First-principles data

Crystal  System  Theory  Remark  Solution energy per Ba, taking up rock-salt BaO and giving off monoclinic HfO<sub>2</sub> [eV per Ba]  Change in vacuum-level offset upon doping (face nearer the dopants minus far face) [eV]
free-standing (001) slab of monoclinic (P21/c) HfO<sub>2</sub> with 6 cation layers  2 × 1 lateral supercell, no passivation, Ba_Hf ×1 and V_O ×1 per 53 Å² cell, dopants in the outermost cation plane  PBEsol on r2SCAN+rVV10 geometries  not checked against measurements; includes a lasting rearrangement of the host  -1.797  -1.78